crystal  system  functional  remark  result
TiN (100), bare  reaction C2H5O* → C2H4O + H* at a full inhibitor layer of ethanol (bound by EtOH → C2H5O* + ½ H2; 6.7 per nm²), 1.78 nm² cell  r²SCAN+rVV10  this method missed its lab check on layers' densities and losses; a structure isn't fully relaxed; an approximate top, which may be no true saddle; the reference surface relaxed to a lower form; the saddle may be that of another motion  activation barrier 2.98 eV
hydroxylated monoclinic HfO2(-111) slab with a terminal OH density of 2.3 nm⁻² and a bridging OH density of 2.3 nm⁻²  reaction MoCl5 → MoCl4* + Cl*, 1.31 nm² cell  r²SCAN+rVV10  this method missed its lab check on barriers; a higher saddle may lie on the way; an unconfirmed saddle; includes a rearrangement of the surface; other bonds change too; the saddle covers only part of the step; the saddle may be that of another motion  activation barrier (from the adsorbed state) 0.25 eV
Cu (111), bare  reaction C4H7O2* + H2O → nPrCOOH + OH* at a full inhibitor layer of butanoic acid (bound by nPrCOOH → C4H7O2* + ½ H2; 6.1 per nm²), 1.48 nm² cell  optB88-vdW//r²SCAN+rVV10  r2SCAN+rVV10 missed its lab check on layers' densities and losses; a higher saddle may lie on the way; a lower path may exist; includes a rearrangement of the surface  activation barrier (from the adsorbed state) 1.18 eV
β-Si3N4(0001) with 6.0 OH and 6.0 NH per nm², carrying the product of O-H* + Ru(EtCp)(NC4H4) → O-Ru(EtCp)* + pyrrole  reaction Ru(EtCp)* + H2 → RuH(EtCp)* + H* (with that H on an atom that held the fragment), 1.50 nm² cell  optB88-vdW//r²SCAN+rVV10  not checked against measurements; the slab has a lower form  activation barrier (from the adsorbed state) 1.12 eV; transition-state energy (relative to the separated reactants) 0.60 eV; reaction energy (from the separated reactants to the adsorbed products) -0.02 eV
Co (0001), bare  reaction CoCp(CO)2 → Co(CO)2* + C5H5* (CoCp(CO)2 = dicarbonyl(cyclopentadienyl)cobalt), 0.84 nm² cell  RPBE//r²SCAN+rVV10  r2SCAN+rVV10 missed its lab check on barriers; a higher saddle may lie on the way; a lower path may exist; a structure isn't fully relaxed; an unconfirmed saddle; other bonds change too  activation barrier (from the adsorbed state) 0.77 eV; transition-state energy (relative to the separated reactants) 0.21 eV; largest barrier from a minimum on the path itself 0.03 eV
OH-terminated α-cristobalite SiO2(101) (single silanols, 4.9 OH/nm²)  reaction Ru(PhEt)(Et-chd) → Ru(PhEt)* + Et-chd (with further changes of bonds; Ru(PhEt)(Et-chd) = (1-ethyl-1,4-cyclohexadiene)(ethylbenzene)ruthenium), 1.63 nm² cell  rev-vdW-DF2//r²SCAN+rVV10  r2SCAN+rVV10 missed its lab check on barriers; a lower path may exist; other bonds change too; the saddle covers only part of the step; the saddle may be that of another motion  activation barrier (from the adsorbed state) 1.84 eV; transition-state energy (relative to the separated reactants) 1.00 eV
product state of O-H* + Ru(EtCp)(NC4H4) → O-Ru(EtCp)* + pyrrole on a-Ta2O5 at 4.7 OH nm⁻²  reaction Ru(EtCp)* + H2 → RuH* + EtCpH, 1.27 nm² cell  HSE06-D3(BJ)//r²SCAN+rVV10  not checked against measurements; a lower path may exist; one patch of a glass that a learned potential made; the slab has a lower form  activation barrier (from the adsorbed state) 1.43 eV; transition-state energy (relative to the separated reactants) 1.06 eV
Ru (0001), bare  reaction C4H11O3Si* + H2 → Si(nBu)(OH)3 + H* at a full inhibitor layer of butyltrihydroxysilane (bound by Si(nBu)(OH)3 → SiC4H11O3* + ½ H2; 5.1 per nm²), 1.57 nm² cell  rev-vdW-DF2//r²SCAN+rVV10  r2SCAN+rVV10 missed its lab check on layers' densities and losses  activation barrier (from the adsorbed state) 0.67 eV; transition-state energy (relative to the separated reactants) 0.55 eV
TiC (100), bare  reaction Ru(EtCp)2 → C14H17Ru* + H* (by C-H scission; Ru(EtCp)2 = bis(ethylcyclopentadienyl)ruthenium), 1.21 nm² cell  rev-vdW-DF2//r²SCAN+rVV10  r2SCAN+rVV10 missed its lab check on barriers; crowded by its periodic images  activation barrier (from the adsorbed state) 0.98 eV; transition-state energy (relative to the separated reactants) 0.13 eV
amorphous Al2O3 with 7.2 OH per nm²  reaction Si3H8 → SiH(SiH3)2* + H* (with one of the surface's OH pulled off it and onto the Si in the product's settled form, so that the unit has no bond to the surface), 1.11 nm² cell  optB88-vdW//r²SCAN+rVV10  r2SCAN+rVV10 missed its lab check on barriers; a higher saddle may lie on the way; includes a surface proton's move; one patch of a glass that a learned potential made; the slab has a lower form  activation barrier (from the adsorbed state) 1.57 eV
amorphous WO3 with 4.1 OH per nm² (a model of tungsten's native oxide)  reaction C4H10O3P* + H* → C4H10 + HO3P* at a full inhibitor layer of butylphosphonic acid (bound by BuPO3H2 + OH* → PC4H10O3* + H2O; 1.4 per nm²), 1.46 nm² cell  r²SCAN+rVV10  this method missed its lab check on layers' densities and losses; a lower path may exist; one patch of a glass that a learned potential made  activation barrier 2.71 eV
non-crystalline RuO2 skin on Ru(0001) carrying 3.8 OH groups per nm² (native oxide of ruthenium, modelled)  reaction O-H* + Ta(NMe2)5 → O-Ta(NMe2)4* + HNMe2 (Ta(NMe2)5 = pentakis(dimethylamido)tantalum), 1.57 nm² cell  r²SCAN+rVV10  this method missed its lab check on barriers; a structure isn't fully relaxed; one patch of a glass that a learned potential made  activation barrier (from the adsorbed state) 0.04 eV; transition-state energy (relative to the separated reactants) -2.47 eV
W (110), bare  reaction [C4H9S]* + Mo(cht)(CO)3 → [C4H9S]Mo(cht)(CO)2* + CO (Mo(cht)(CO)3 = tricarbonyl(cycloheptatriene)molybdenum) at a full inhibitor layer of butanethiol (bound by BuSH → C4H9S* + ½ H2; 6.1 per nm²), 1.48 nm² cell  r²SCAN+rVV10  not checked against measurements; from a constrained structure, not a true saddle; its electronic state is in doubt  activation barrier (from the adsorbed state) 7.93 eV
Si(100)-(2×1) with H-Si-Si-H surface dimers (one H per dimer atom)  reaction Mo(NtBu)2(NMe2)2 → MoC12H30N4(H)* (in which the surface's Si-H bond parts, with what it took from the surface in brackets; Mo(NtBu)2(NMe2)2 = bis(tert-butylimido)bis(dimethylamido)molybdenum), 2.36 nm² cell  HSE06-D3(BJ)//r²SCAN+rVV10  r2SCAN+rVV10 missed its lab check on barriers; from a constrained structure, not a true saddle  activation barrier (from the adsorbed state) 0.31 eV; transition-state energy (relative to the separated reactants) -0.53 eV
bare Mo(110)  reaction C11H19O2* + H2 → Hthd + H* at a full inhibitor layer of 2,2,6,6-tetramethyl-3,5-heptanedione (enol) (bound by Hthd → C11H19O2* + ½ H2; 1.3 per nm²), 1.54 nm² cell  r²SCAN+rVV10  this method missed its lab check on layers' densities and losses; a bond of the adsorbed molecule is much longer than in the gas; a higher saddle may lie on the way  activation barrier (from the adsorbed state) 1.12 eV
(0001)-oriented AlN (uppermost Al sites ¾ NH2, ¼ NH3) with N-bound MoO2Br left by HBr elimination between MoO2Br2 and a surface N-H group  reaction MoO2Br* + H2 → MoHOBr(OH)*, 1.00 nm² cell  rev-vdW-DF2//r²SCAN+rVV10  not checked against measurements; the adsorbed and transition states count from slightly different forms of the surface; the polar slab has an unscreened field; the precursor's own reaction is doubtful; the reference surface relaxed to a lower form  activation barrier (from the adsorbed state) 1.57 eV
OH-terminated a-MoO3 (4.1 OH/nm²) as a model for molybdenum native oxide  reaction Mo(PhEt)2 → Mo(PhEt)* + PhEt (Mo(PhEt)2 = bis(ethylbenzene)molybdenum), 1.46 nm² cell  r²SCAN+rVV10  this method missed its lab check on barriers; a lower path may exist; from a constrained structure, not a true saddle; one patch of a glass that a learned potential made  activation barrier (from the adsorbed state) 1.05 eV; transition-state energy (relative to the separated reactants) -1.66 eV
wurtzite CoO(0001) with 5.7 bridging OH per nm² (a model of cobalt's native oxide), carrying the product of Ru(dmbd)(CO)3 → Ru(dmbd)(CO)2* + CO  reaction Ru(dmbd)(CO)2* + H2 → Ru(dmbd)(CO)(H2)* + CO, 1.40 nm² cell  r²SCAN+rVV10  not checked against measurements; a higher saddle may lie on the way; a lower path may exist; other bonds change too; the ligand could probably leave far faster unaided  activation barrier (from the adsorbed state) 1.44 eV; transition-state energy (relative to the separated reactants) 1.33 eV